a 4-layer stack of BN in Ab Bc Ab Bc stacking, sites lettered from the bottom, anions in capitals / optB86b-vdW (remark: not checked against measurements) / lattice parameter fixed to that of the isolated monolayer 2.510 Å / per-interface interlayer cohesive energy 25.34 meV/Å^2 / electrostatic potential difference (vacuum above minus vacuum below) 139.3 mV / out-of-plane polarization P_2D (positive upward) 1.233 pC/m
5-layer stack of WS2 in AbA CaC AbA BcB CaC stacking, anion positions in capital letters, lowest atomic plane first / LDA (remark: not checked against measurements) / lattice parameter fixed to that of the isolated monolayer 3.131 Å / electrostatic potential difference (vacuum above minus vacuum below) -157.0 mV / out-of-plane polarization P_2D (positive upward) -1.390 pC/m
5-layer stack of MoS2 in AbA CaC AbA CaC AcA stacking, anion positions in capital letters, lowest atomic plane first / LDA (remark: not checked against measurements) / lattice parameter fixed to that of the isolated monolayer 3.120 Å / electrostatic potential difference (vacuum above minus vacuum below) 83.4 mV / out-of-plane polarization P_2D (positive upward) 0.738 pC/m
4-layer WSe2 with AbA BcB CbC BcB stacking, anion positions in capital letters, lowest atomic plane first / LDA (remark: not checked against measurements) / lattice parameter fixed to that of the isolated monolayer 3.252 Å / electrostatic potential difference (vacuum above minus vacuum below) -66.2 mV / out-of-plane polarization P_2D (positive upward) -0.586 pC/m